Calculated properties

crystal, space group, case, functional, remark, result
interstitial O in amorphous Ga-Zn oxide (Ga:Zn = 2:1), -, "at a site where it rests at charge 0 as a peroxide ion, with O bonded to Ga at 1.95 Å, Zn at 2.03 Å, Ga at 2.03 Å, and O bonded to Ga at 1.99 Å, Zn at 2.22 Å", HISS, "a learned potential made the glass; not checked against measurements, and a related check on crystals missed; a single hole may be bound too weakly; one site in one model; a lower form of another sort isn't counted", transition level ε(0/1-) measured down from the CBM 1.58 eV; transition level ε(0/1-) measured from the VBM 2.54 eV
O-site F dopant in a-In₂O₃, -, "at an O position whose bonds to In were 2.12, 2.12, 2.18 and 2.25 Å long before the defect was created", DD-PBE0, "a learned potential made the glass; not checked against measurements; one site in one model; one of its charges may have a lower form; the ion has left its site, so it's more like an interstitial near a neutral vacancy", transition level ε(1+/1-) measured down from the CBM -1.32 eV
interstitial oxygen in amorphous indium gallium zinc oxide (In:Ga:Zn = 3:1:1), -, "site hosting a peroxo group at net defect charge 0, with Zn–O (1.97 Å) and Ga–O (2.04 Å) bonds to one atom and two In–O bonds (2.09, 2.19 Å) to the other", hybrid DFT (HSE06), "a learned potential made the glass; not checked against measurements, and a related check on crystals missed; a single hole may be bound too weakly; one site in one model; includes a lasting rearrangement of the glass", transition level ε(0/1-) measured down from the CBM -0.31 eV; transition level ε(1-/2-) measured from the VBM 0.96 eV
H_i in a-SnO₂, -, "number of atoms: 156, sample index: 3", hybrid DFT (HSE06), a learned potential made the glass; not checked against measurements; the RPA puts such levels lower in energy, "E_CBM − ε(+1/-1) for the lowest-energy site at each q (hydride only at q = -1) -1.37 eV; (+1/-1) charge transition level below the conduction band minimum, between the most stable site of each charge state -0.91 eV"
O_i in a-InGaZnO₄, -, "at a site where it rests at charge 0 as a peroxide ion, with O bonded to Ga at 1.87 Å, Zn at 2.24 Å, and O bonded to Zn at 2.02 Å, Zn at 2.17 Å, In at 2.31 Å", hybrid DFT (HSE06), "a learned potential made the glass; not checked against measurements, and a related check on crystals missed; the RPA puts such levels lower in energy; one site in one model; includes a lasting rearrangement of the glass", transition level ε(0/2-) measured down from the CBM 1.00 eV
N_O defect in a-In-Ga-O (In/Ga = 1/5), -, mean across sites, hybrid DFT (HSE06), "a learned potential made the glass; not checked against measurements, and a related check on crystals missed; a single hole may be bound too weakly", transition level ε(1+/0) measured down from the CBM 1.28 eV; transition level ε(0/1-) measured down from the CBM 1.14 eV; transition level ε(1+/0) measured from the VBM 1.86 eV; transition level ε(0/1-) measured from the VBM 2.01 eV
Cl on O's site in amorphous In-Ga-Zn oxide (In:Ga:Zn = 4:2:3), -, "at an O site originally bonded to In at 2.05 Å, In at 2.10 Å, In at 2.11 Å", hybrid DFT (HSE06), a learned potential made the glass; not checked against measurements; one site in one model; one of its charges may have a lower form; includes a lasting rearrangement of the glass; in a larger cell the conduction band may take its electrons, transition level ε(1+/1-) measured down from the CBM -0.96 eV
O vacancy capturing one H in amorphous In-Sn-O (In:Sn = 5:1), -, mean across sites, HSE06 (relaxed in HSE06), "a learned potential made the glass; not checked against measurements; the RPA puts such levels lower in energy; some of its traps are shallow in r2SCAN, and may ionise in a larger cell; leaves out sites that trap nothing; at some sites another trap is over 1 eV lower", "transition level ε(1+/1-) measured down from the CBM -1.19 eV; position of the +1/-1 charge-state transition below the conduction band bottom, once each charge state has taken any downhill hop -1.40 eV"
interstitial H in amorphous In-Hf-Zn oxide (In:Hf:Zn = 3:1:2), -, 145-atom sample no. 3, HSE06 (relaxed in HSE06), a learned potential made the glass; not checked against measurements; the RPA puts such levels lower in energy, "E_CBM − ε(+1/-1) for the lowest-energy site at each q (hydride only at q = -1) -0.65 eV; (+1/-1) charge transition level below the conduction band minimum, between the most stable site of each charge state -0.32 eV"
N on O's site in amorphous Ga-Zn oxide (Ga:Zn = 1:1), -, "at an O site originally bonded to Ga at 1.85 Å, Ga at 1.89 Å, Zn at 1.97 Å", DFT (r2SCAN), "a learned potential made the glass; not checked against measurements, and a related check on crystals missed; the RPA puts such levels lower in energy; one site in one model; includes a lasting rearrangement of the glass", transition level ε(1+/1-) measured down from the CBM 1.43 eV
O vacancy capturing one H in amorphous Sn-Zn-O (Sn:Zn = 1:2), -, mean across sites, DFT (r2SCAN), "a learned potential made the glass; not checked against measurements; the RPA puts such levels lower in energy; some of its traps are shallow in r2SCAN, and may ionise in a larger cell", "transition level ε(1+/1-) measured down from the CBM -0.71 eV; position of the +1/-1 charge-state transition below the conduction band bottom, once each charge state has taken any downhill hop -0.82 eV"
cristobalite-like GeSe₂, I4̄2d, O_Se defect, hybrid DFT (HSE06), a charge may not be stable; the carriers may be the host's own; the host's gap may be too narrow, transition level ε(0/2-) measured down from the CBM 0.18 eV
interstitial O in amorphous In-Ga-Zn oxide (In:Ga:Zn = 1:2:1), -, "at a site where it rests at charge 0 as a peroxide ion, with O bonded to Ga at 1.93 Å, Zn at 1.99 Å, and O bonded to Ga at 1.84 Å", DD-PBE0, "a learned potential made the glass; not checked against measurements, and a related check on crystals missed; one site in one model", transition level ε(0/2-) measured down from the CBM 1.62 eV; transition level ε(0/2-) measured from the VBM 2.32 eV
3R-MoS2, R3m, Y on Mo's site, DD-RSH-CAM, a charge may not be stable; this method missed its lab check, transition level ε(2-/3-) measured down from the CBM 0.16 eV
missing oxygen atom in amorphous In-Zn oxide with an In-to-Zn atomic ratio of 1:3, -, "number of atoms: 153, sample index: 1", HISS, a learned potential made the glass; not checked against measurements, "(+2/0) charge transition level below the conduction band minimum, between the most stable site of each charge state -0.12 eV"
Cl on O's site in amorphous In-Ga-Zn oxide (In:Ga:Zn = 1:3:2), -, "at an O site originally bonded to Ga at 1.82 Å, Zn at 1.99 Å, Zn at 2.00 Å, Zn at 2.02 Å", DFT (r2SCAN), a learned potential made the glass; not checked against measurements; one site in one model; one of its charges may have a lower form; includes a lasting rearrangement of the glass, transition level ε(1+/1-) measured down from the CBM -0.50 eV